DFT results

According to ωB97X-D3(BJ), the reactant complex of the gas-phase oxidative addition IrCp + H2O → IrHCp(OH) (triplet) has a length of the O–H bond that is cleaved in the reaction of 0.97 angstrom, a Mayer bond order of the O–H bond broken in the reaction of 0.96, an Ir-O bond distance (bond that forms during the reaction) of 2.19 angstrom, a Mayer bond order (MBO) of the Ir–O bond created during the reaction of 0.32, an Ir-H bond distance (bond that forms during the reaction) of 2.65 angstrom and a Mayer bond order (MBO) of the Ir–H bond created during the reaction of 0.00.